An interstitial vanadium atom in titanium diboride (TiB2) (P6/mmm) was studied in r2SCAN, where its Bader charge on V equals 0.52 e, its V site moment, m(V) equals 0 Bohr magnetons, its relaxation volume ΔV_rel equals 18.4 Å^3, its shortest vanadium-titanium distance equals 1.76 Å and its shortest vanadium-boron distance equals 2.02 Å.
Within r2SCAN, an extra V atom in amorphous Ta39Al14N47 (relaxed from the largest voids, mean over sites) (remark: a learned potential made the glass) is found to have an atoms-in-molecules (AIM) charge on V in its relaxed site of 1.15 e, a volume of the Bader basin of V at its resting site of 10.6 Å^3, a μ(V) at the equilibrium site of 1.30 Bohr magnetons and a shortest V–X distance (X = any atom), relaxed geometry of 1.97 Å.